DFT results

formula	system	functional	remark	harmonic frequency [1/cm]
fully passivated Si(100)-2×1 with one OH on each dimer atom along one side of the row and one H on each along the other	band of the Hf-O stretch of O bonded to Hf and Si (mixed with the motion of the slab's own bonds; Si-O stretch of O bonded to Hf and Si; one mode per cell) at the reacting site after the step O-H* + HfCl4 → O-HfCl3* + HCl, 1.2 nm² cell	rev-vdW-DF2	the product may have lower forms; less sure, as it couples to atoms that were held	464
alpha-cristobalite SiO2 (101) surface carrying 4.9 × 10¹⁴ single silanols/cm²	band of the Si-O stretch of OH bonded to Si (mixed with the motion of the slab's own bonds; bend of OH bonded to Si; the highest in wavenumber of 3 such; one mode per cell) at the reacting site after the step O-H* + Si(nPr)(OMe)3 → O-Si(nPr)(OMe)2* + MeOH, 1.6 nm² cell	r2SCAN+rVV10	such values missed their lab check in r2SCAN+rVV10; the product may have lower forms	1008